DFT results

| compound | symmetry | case | functional | result |
|---|---|---|---|---|
| CoNi2Fe2 | R3m | - | PET-OMat-S (machine-learned potential) | E_f 0.01 eV per atom |
| In2SiGeO7 | Cm | -0.8% uniaxial strain along [001] | PBEsol | strain energy 0.365 meV atom⁻¹; applied uniaxial stress (σ > 0 for tension) -1.051 GPa |
| diaspore-type ScHO2 | - | - | rev-vdW-DF2 | relative energy E_rel (reference: R-3m structure) -57.91 meV atom⁻¹ |
| Fe3CoNi8 | Pmmm | - | PBEsol | a 3.472 Å; unit-cell parameter b 3.512 Å; lattice parameter c 10.40 Å; ρ_calc 9.111 g cm⁻³; average nearest-neighbor distance 2.449 Å; distance from iron to the closest atom in its first coordination shell 2.438 Å |
| selenium (Se) | P3_121 | +2% biaxial strain in the (0001) plane, other dimensions held | LDA | strain energy 2.907 meV atom⁻¹; average in-plane stress (σ_xx + σ_yy)/2 (tensile > 0) 1.171 GPa |
| HfWN2 | P-6m2 | - | LDA | D(E) averaged from about 0.2 eV below to about 0.2 eV above E_F 0.329 states/eV per atom; Fermi velocity averaged over the Fermi surface 2.740 10⁵ m/s |
| In3PAs2 | I-4m2 | +1.5% biaxial strain in the (001) plane | GFN1-xTB (tight binding) | strain energy 2.058 meV atom⁻¹; average in-plane stress (σ_xx + σ_yy)/2 (tensile > 0) 0.798 GPa |
| SnPtS2Se2 | P2/m | - | r2SCAN+D3(BJ) | volume per atom 22.6 A^3/atom |